Crystal	Symmetry	Case	Theory	Remark	Result
Cs2CaMnF6	Fm-3m	O at the F position (O_{F}), site fraction 1/18	DD-r2SCANH	-	calculated largest gap near EF 6.173 eV; calculated HOMO-LUMO gap 6.173 eV; net spin magnetisation per cell 14 μ_B; highest spin moment of any atom 4.542 μ_B
La6IrCo	R-3	Pd at the Co position (Pd_{Co}), site fraction 1/4	hybrid DFT (HSE06)	-	D(E) averaged from about 0.4 eV below to about 0.4 eV above EF 0.898 states/eV per atom
GaBNP	-	neutral missing N atom (V_{N}) in a sheet, supercell size: 32 atoms	DFT (PBEsol)	-	net spin magnetisation per cell 1 μ_B; highest spin moment of any atom 0.286 μ_B
NbRu3	P63/mmc	(0001) surface, 6.5 Å film	rev-vdW-DF2	doubtful: it includes the strain energy of another functional's geometry	surface energy 2.6 J/m²
Ba2MgH6	Fm-3m	(111) facet, 13.8 Å thick film	DFT (r2SCAN)	-	surface energy 0.3 J/m²
indium sesquitelluride	R-3c	(10-11) facet, 12.2 Å thick film	rMS-RPBEl	-	EA 4.5 eV
CaFeSbO5	C2/c	neutral Xe interstitial (Xe_{i}), supercell size: 32 atoms	DFT (PBEsol)	-	calculated largest gap near EF 0.768 eV; calculated HOMO-LUMO gap 0.768 eV
PdAg	P-6m2	-	hybrid DFT (HSE06)	-	calculated VBM–CBM gap 0.0 eV